{"formula": "Y₃Mn₄Ge₄", "sg": "Immm, no. 71", "xc": "DFT (r2SCAN)", "plasma frequency [eV]": 1.67, "rms Fermi velocity [×10⁵ m/s]": 1.85, "resistivity times mean free path [×10⁻¹⁶ Ω m²]": 35.0, "lowest plasma frequency [eV]": 1.50, "highest plasma frequency [eV]": 1.78, "resistivity times mean free path along best axis [×10⁻¹⁶ Ω m²]": 32.3}
{"formula": "TaRu₂Be", "sg": "Fm3̄m, no. 225", "xc": "DFT (r2SCAN)", "plasma frequency [eV]": 5.19, "rms Fermi velocity [×10⁵ m/s]": 4.19, "resistivity times mean free path [×10⁻¹⁶ Ω m²]": 8.16}
{"formula": "Nb3AlB8", "sg": "P6/mmm", "xc": "DFT (r2SCAN)", "plasma frequency [eV]": 5.80, "rms Fermi velocity [×10⁵ m/s]": 6.79, "resistivity times mean free path [×10⁻¹⁶ Ω m²]": 10.5, "lowest plasma frequency [eV]": 4.75, "highest plasma frequency [eV]": 6.26, "resistivity times mean free path along best axis [×10⁻¹⁶ Ω m²]": 8.87}
{"formula": "LaHf₂Fe₉", "sg": "R3̄m, no. 166", "xc": "DFT (r2SCAN)", "plasma frequency [eV]": 2.85, "rms Fermi velocity [×10⁵ m/s]": 2.98, "resistivity times mean free path [×10⁻¹⁶ Ω m²]": 21.0, "lowest plasma frequency [eV]": 2.73, "highest plasma frequency [eV]": 2.91, "resistivity times mean free path along best axis [×10⁻¹⁶ Ω m²]": 19.0}